First-principles data

amorphous SiO2 with 4.1 OH per nm², bis(ethylcyclopentadienyl)ruthenium adsorbed on a full inhibitor layer of tris(dimethylamino)(methyl)silane (bound by SiMe(NMe2)3 + H* → SiC5H15N2* + C2H7N; 1.4 per nm²), 1.45 nm² cell, gas at 10 Pa | transition-state theory on HSE06-D3(BJ)//r²SCAN+rVV10 (remark: not checked against measurements; one patch of a glass that a learned potential made; the slab has a lower form; with estimated vibrations) | log10 of the equilibrium site occupancy (fraction of sites) by the intact molecule at 250 °C, neglecting reactions -6.0
W(110) (clean surface), bis(diethylamino)silane adsorbed on a full inhibitor layer of butanethiol (bound by BuSH → C4H9* + S* + ½ H2; 2.7 per nm²), surface cell area 1.48 nm², p = 10 Pa | transition-state theory on r²SCAN+rVV10 (remark: not checked against measurements; with estimated vibrations) | log10 of the equilibrium site occupancy (fraction of sites) by the intact molecule at 250 °C, neglecting reactions -7.0
OH-terminated amorphous Al<sub>2</sub>O<sub>3</sub> (7.2 OH nm⁻²), WF6 adsorbed on a full inhibitor layer of bis(dimethylamino)dimethylsilane (bound by SiMe2(NMe2)2 + H* → SiC4H12N* + C2H7N; 1.8 per nm²), surface cell area 1.11 nm², p = 10 Pa | transition-state theory on optB88-vdW//r²SCAN+rVV10 (remark: not checked against measurements; one patch of a glass that a learned potential made; the slab has a lower form; with estimated vibrations) | log10 of the equilibrium site occupancy (fraction of sites) by the intact molecule at 400 °C, neglecting reactions -8.9
amorphous Si<sub>3</sub>N<sub>4</sub> with surface densities of 4.3 NH<sub>2</sub> and 4.3 NH per nm², (ethylcyclopentadienyl)(pyrrolyl)ruthenium adsorbed on a full inhibitor layer of acetic acid (bound by AcOH + NH2* → C2H3O2* + NH3; 4.3 per nm²), surface cell area 1.16 nm², p = 10 Pa | transition-state theory on rev-vdW-DF2//r²SCAN+rVV10 (remark: not checked against measurements; one patch of a glass that a learned potential made; the slab has a lower form; with estimated vibrations) | log10 of the equilibrium site occupancy (fraction of sites) by the intact molecule at 250 °C, neglecting reactions -7.7
Ru(0001) (clean surface), trichloro(cyclopentadienyl)hafnium adsorbed on a full inhibitor layer of butanethiol (bound by BuSH → C4H9S* + ½ H2; 5.7 per nm²), less one molecule per cell,, surface cell area 1.57 nm², p = 10 Pa | transition-state theory on optB88-vdW//r²SCAN+rVV10 (remark: not checked against measurements; with estimated vibrations) | log10 of the equilibrium site occupancy (fraction of sites) by the intact molecule at 250 °C, neglecting reactions -7.8
Cu(111) (clean surface), RuO4 adsorbed on a full inhibitor layer of methanesulfonic acid (bound by MeSO3H → CH3SO3* + ½ H2; 5.4 per nm²), surface cell area 1.48 nm², p = 10 Pa | transition-state theory on r²SCAN+rVV10 (remark: not checked against measurements; the adsorbed precursor has a lower state, perhaps behind a barrier; the adsorbed precursor is ionized, so this holds only at about one per cell; the inhibitors move aside, over an unknown barrier; the reference layer relaxed to a lower form; with estimated vibrations) | log10 of the equilibrium site occupancy (fraction of sites) by the intact molecule at 250 °C, neglecting reactions -4.9